DFT results

RbScTe2 in P63/mmc (-0.8% biaxial strain in the (0001) plane) was studied in DFT-LDA, where its energy relative to the unstrained cell equals 1.074 meV/atom and its mean in-plane stress, positive in tension equals -0.551 GPa.

Within CHGNet 0.3.0 (machine-learned potential), ordered GaP0.25Sb0.75 in Cm, no. 8 (-0.8% (001) biaxial strain) is found to have an energy relative to the unstrained cell of 0.417 meV/atom and a mean in-plane stress, positive in tension of -0.314 GPa.

Within r2SCAN+D3(BJ), ordered Cs0.5KRb0.5AuP in Pm, no. 6 (-1% (001) biaxial strain) is found to have an energy relative to the unstrained cell of 0.477 meV/atom and a mean in-plane stress, positive in tension of -0.263 GPa.

Within GGA-PBEsol, CdCN2 in R-3m, no. 166 (+1.6% biaxial (11-20) strain at constant perpendicular cell length) is found to have an energy relative to the unstrained cell of 5.305 meV/atom and a mean in-plane stress, positive in tension of 4.064 GPa.

Mg3ZnO4 in C2/m (+1.6% biaxial strain in the (010) plane) was studied in PET-OMat-S (machine-learned potential), where its energy relative to the unstrained cell equals 5.240 meV/atom and its mean in-plane stress, positive in tension equals 5.232 GPa.

Within PET-OMat-S (machine-learned potential), monoclinic AgCNS (+1.5% shear deformation between [010] and [100]) is found to have an energy relative to the unstrained cell of 0.061 meV/atom and a shear stress of 0.075 GPa.

Within PBEsol+SOC, CsAcF4 in P4/mmm, no. 123 (under uniaxial strain of +3% in the [001] direction) is found to have an energy relative to the unstrained cell of 3.705 meV/atom and a uniaxial stress, positive in tension of 1.924 GPa.

GaBAs2 in R3m, no. 160 (-0.5% (10-10) biaxial strain) was studied in GGA-PBEsol, where its energy relative to the unstrained cell equals 0.731 meV/atom and its mean in-plane stress, positive in tension equals -1.116 GPa.